DFT results

With HSE06, we obtain for a Zr atom (bonded to 7 O at 2.03 to 2.37 Å; 6.3 Å into the orthorhombic Hf0.5Zr0.5O2 from the interface) in a stack of o-Hf0.5Zr0.5O2(100) on a-SiO2 (remark: one small model of the interface; the alloy is an ordered stand-in) an intrinsic-atomic-orbital (IAO) charge of Zr (ground state) of 1.61 e.